Simulation summary

When La₄In₂C (I4₁/amd, no. 141) is calculated with DFT (r2SCAN), the Re εr at 633 nm wavelength is -3.2 and the ε″(633 nm) is 22.